LDA run on Ti12AgZn3 (P4/mmm) finished: DOS within ~0.4 eV of E_F = 1.343 states/eV per atom
r2SCAN run on hexagonal Sr4Pd5Zn3 (P-6m2), neutral missing Zn atom (site 1 of 2), 36-atom cell finished: DOS within ~0.4 eV of E_F = 0.358 states/eV per atom
HSE06 run on hexagonal Y6GaBi2 (P-62m) finished: DOS within ~0.4 eV of E_F = 0.996 states/eV per atom
r²SCAN+SOC run on tetragonal Ca2AuCu3Ge4 (P-4m2), neutral missing Ca atom, 30-atom cell finished: DOS within ~0.4 eV of E_F = 0.405 states/eV per atom
PBEsol run on triclinic Ag4Al5 (P-1) finished: DOS within ~0.4 eV of E_F = 0.324 states/eV per atom
PBEsol run on Fe4CoSb4 (I4/m) finished: DOS within ~0.4 eV of E_F = 1.042 states/eV per atom, near-E_F spin polarization = -31.79 %, maximum spin magnetic moment on a single atom = 1.851 μ_B
r²SCAN+SOC run on Zr2TiTe6, neutral missing Te atom (next to 2 Ti and 1 Zr) in a sheet, 27-atom cell finished: DOS within ~0.4 eV of E_F = 0.476 states/eV per atom
AM05 run on tetragonal Pt2CuAl (P4/mmm), Rh substituting for Pt, 1 in 16 finished: DOS within ~0.4 eV of E_F = 0.260 states/eV per atom